Si2Ta (space group P6222), randomly located tantalum vacancy defects (V_Ta), 17% of Ta sites, equivalent to 5.8 per 100 total lattice sites | DFT (PBEsol) | typical Ta–Ta NN distance 3.17 Å | typical separation of Ta from its nearest Si neighbour 2.58 Å | typical Si–Si NN distance 2.53 Å
Al3Ta (space group I4/mmm), randomly placed Ta atoms on Al sites, D022 structure, 6.2 per 100 lattice sites, or 8% of the Al sites | DFT (PBEsol) | typical Ta–Ta NN distance 2.84 Å | typical separation of Ta from its nearest Al neighbour 2.72 Å | typical Al–Al NN distance 2.72 Å
CTa (space group Fm-3m), randomly located tantalum vacancy defects (V_Ta), 12% of Ta sites, equivalent to 5.8 per 100 total lattice sites | DFT (PBEsol) (remark: some light atoms bonded to each other) | typical Ta–Ta NN distance 3.05 Å | typical separation of Ta from its nearest C neighbour 2.15 Å | typical C–C NN distance 3.07 Å